DFT results

| compound | symmetry | functional | remark | formation energy [eV/atom] |
|---|---|---|---|---|
| BaSrHfSnO6 | P2/m | SevenNet-0 (machine-learned potential) | - | -2.83 |
| PbSi2GeSn2 | P3m1 | GGA-PBEsol | - | 0.21 |
| Ru2CoNiAl4 | Cmmm | PET-OMat-S (machine-learned potential) | - | -0.65 |
| HfWO$_4$ | Cmmm, no. 65 | GGA-PBE | doubtful: it includes the strain energy of another functional's geometry | -2.49 |
| TeSe | P4/mmm, no. 123 | MS2 | doubtful: it includes the strain energy of another functional's geometry | 0.14 |
| Cs$_2$GeF$_6$ | Fm$\bar{3}$m, no. 225 | GGA-PBE | - | -2.77 |
| Ag2CuSn | P21/m | DFT-LDA | doubtful: it includes the strain energy of another functional's geometry | 0.04 |
| LaLu$_5$Al$_2$O$_{12}$ | Cm, no. 8 | GGA-PBEsol | - | -3.47 |
| ScIn$_2$Al$_2$GaN$_6$ | Cm, no. 8 | GGA-PBE | - | -0.70 |
| ordered Si$_{0.5}$Ge$_{0.25}$Sn$_{0.25}$ | Cm, no. 8 | r2SCAN meta-GGA | - | 0.12 |
| zinc-blende SnC | - | PBE+D3 | doubtful: it includes the strain energy of another functional's geometry | 0.73 |
| Cs2AgInCl4F2 | I4/mmm | r2SCAN meta-GGA | - | -1.97 |